Formula  Symmetry  Case  Theory  Remark  Isotropic ¹³C hyperfine coupling a [MHz]  Axial ¹³C hyperfine coupling b (A∥ = a + 2b) [MHz]  Net spin on the atom (in its Voronoi cell) [electrons]
cubic diamond (C)  -  magnesium-tin pair (Mg(C)–Sn(C)), charge +1, spin 1/2, about Cs symmetry, nucleus: C with 4 C at 1.52 to 1.55 Å, 2.37 Å from the atom with the most spin, mean of 4 alike  PBEsol on HSE06 geometries  -  5.78  2.21  0.015
4H-SiC  #186  nitrogen-sulfur pair (N(C)–S(C)), 4H polytype, charge 0, spin 1/2, on the hexagonal site of C and the quasi-cubic site of C, about Cs symmetry, nucleus: C with 4 Si at 1.89 to 1.90 Å, 3.56 Å from the atom with the most spin  DD-PBE0 on HSE06 geometries  probably depends on the cell's size  31.6  0.12  0.006